Calculations on the band of the torsion of OH bonded to Si (mixed with the bend of OH bonded to Hf; one mode per cell) at the reacting site after the step O-Hf(C5H5)(OH)2* + H2O → O-Hf(OH)3* + CpH (earlier: HfCp(NMe2)3 binds at O-H and loses NMe2 as HNMe2, then H2O replaces the grafted group's NMe2 with OH, releasing HNMe2 (twice)) on α-cristobalite SiO2(101) surface with 4.9 single silanol groups per nm² (cell area 1.6 nm²) with GGA-PBEsol (remark: such values missed their lab check in r2SCAN+rVV10; the product may have lower forms) yield a harmonic frequency of 980 cm-1.